Simulation summary

| Compound | Space group | System | Functional | Remark | Result |
|---|---|---|---|---|---|
| Al7BN8 | Cm, no. 8 | yttrium substituting for boron, alloy with an ordered atomic arrangement | DD-RSH-CAM | the carriers may be the host's own | ε(1+/0) − E_v 0.28 eV; E_c − ε(1+/0) 5.63 eV |
| surface reaction cyclo[CH2CH2CH2CHCH](ads) → cyclo[CH2CH2CHCHCH](ads) + H(ads) on CoAl(110) with mixed Al/Co termination | - | - | RPBE//rev-vdW-DF2 | - | activation energy from the adsorbed reactant 0.60 eV; energy of the activated complex relative to the reactant in the gas phase 0.40 eV |
| pristine Pt(111) | - | reaction Ru(PhEt)(Et-chd) → Ru(Et-chd)* + PhEt* (Ru(PhEt)(Et-chd) = (1-ethyl-1,4-cyclohexadiene)(ethylbenzene)ruthenium), 1.07 nm² surface unit cell, gas-phase pressure of 10 Pa | transition-state theory on rev-vdW-DF2//r2SCAN+rVV10 | this method missed its lab check on sticking probabilities; a higher saddle may lie on the way; an upper limit; its electronic state is in doubt; no saddle was found | log10 of the reactive uptake coefficient at 250 °C 0.0 |
| a shorted capacitor of polar (Pca21) Hf0.5Zr0.5O2 (001) between Mo(110) electrodes | - | 8 cation planes thick, ordered alloy, bcc Mo strained to fit the film, single domain, polarization counted from cubic fluorite, with Si in place of all the outermost cations at its top interface, polarized toward the top interface, at the interface that the polarization points toward | r2SCAN+rVV10 | not checked against measurements; an interface reacted; the film reconstructed here | interface distance d from the film's terminal cations to the electrode's first atomic layer 2.37 Å; interface-plane rumpling on the electrode side 0.36 Å; Bader charge summed over the near half of the electrode, per interface area 4.70 e/nm²; avg. Bader charge, outermost film O -1.37 e; z(outermost O) − z(outermost cations) in the film (z pointing outward) 1.23 Å |
| polar Pca2₁ phase of ZrO2 with 6.25 cat.% Lu and 6.25 cat.% Nb | - | zero external stress, random alloy modelled by one Zr28Lu2Nb2O64 SQS | r2SCAN+rVV10 | - | effective coordination number (ECN) of Lu 6.8; average bond length of Lu 2.229 Å; effective coordination number (ECN) of Zr 6.7; average bond length of Zr 2.145 Å; effective coordination number (ECN) of Nb 6.4; average bond length of Nb 2.043 Å |
| IGZO | P2/m, no. 10 | platinum substituting for gallium, Ga and Zn ordered in rows, charge 0, spin 1/2, about Cs symmetry, nucleus: O with 2 Ga at 1.88 to 2.15 Å and 2 Zn at 1.99 Å, 3.61 Å from the atom with the most spin | DD-PBE0 on HSE06 geometries | - | ¹⁷O isotropic hyperfine coupling constant -8.62 MHz; ¹⁷O anisotropic hfi parameter (A∥ − a)/2 -1.35 MHz; Voronoi spin population of the atom 0.010 electrons |
| gold | Fm-3m, no. 225 | [111] tensile deformation with full transverse and shear relaxation | DFT (r2SCAN) | past the first instability in r2SCAN | separation of the neighboring gold atoms pulled apart most under tensile loading to 18.8% strain 3.253 Å; separation of the neighboring gold atoms pulled apart most under tensile loading to 20% strain 3.278 Å |
| ZrO2 in the antipolar Pbca structure, dual-substituted on the cation sublattice with 3.12% Ca and 3.12% Mo | - | zero external stress, random alloy modelled by one Zr30CaMoO64 SQS | DFT (LDA) | not checked against measurements | shortest pseudocubic lattice parameter 4.988 Å; middle pseudocubic lattice parameter 5.034 Å; longest edge of the pseudocubic cell 5.209 Å |